crystal & symmetry & functional & calculated widest gap in the density of states around EF [eV] & calculated electronic gap between occupied and empty levels [eV] \\
\hline
Mg3Zn3S4Te2 & P3m1, No. 156 & hybrid DFT (HSE06) & 1.112 & 1.112 \\